| Formula | Symmetry | Functional | Bulk elastic modulus [GPa] |
|---|---|---|---|
| GeSb2Br2 | P-3m1, trigonal | r2SCAN+rVV10 | 20 |
| Pb4La2O7 | C2/m | DFT (r2SCAN) | 28 |
| CuGaAl | R-3m | DFT (r2SCAN) | 102 |
| Fe4C13O12S4 | P-1, triclinic | r2SCAN+rVV10 | 10 |